Compound, Space group, System, Theory, Change in net spin moment caused by a single vacancy [μB]
Pd3CaO4, Pm-3n, neutral O vacancy, DFT-r2SCAN, 0.00
GaPt2Sr3, Pnma, neutral Ga vacancy, DFT-r2SCAN, 0.00
ZrAlLiO4, Imma, neutral O vacancy, DFT-r2SCAN, 0.00
CuGa3As2Se2, P-4m2, neutral Se vacancy, r2SCANh, 0.00
Chevrel-phase Mo6NaSe8, -, neutral Se vacancy, DFT-r2SCAN, 0.00
Mn2Li6O7, P-1, neutral Li vacancy, DFT-r2SCAN, 1
RuMnAs, P-62m, neutral Mn vacancy, DFT-r2SCAN, -4.14
chalcopyrite SnZnAs2, I-42d, neutral Zn vacancy, DFT-r2SCAN, 0.00
IrLa2O6, P2_1/c, neutral O vacancy, DFT-r2SCAN, 2.01
herzenbergite (SnS), -, neutral Sn vacancy, r2SCAN+rVV10, 0.00
CuY4Te3, Cmcm, neutral Cu vacancy, DFT-r2SCAN, 1.82
kotoite-type Mn3B2O6, -, neutral Mn vacancy, r2SCAN+U, 7
AuRuSb6, C2/m, neutral Ru vacancy, r2SCAN+rVV10, 0.00
GaLaSe2, Pm, neutral Ga vacancy, DFT-r2SCAN, 0.00
thortveitite-type Sc2Ge2O7, -, neutral O vacancy, DFT-r2SCAN, 0.00
Ir4Fe, I4/m, neutral Fe vacancy, DFT-r2SCAN, 3.44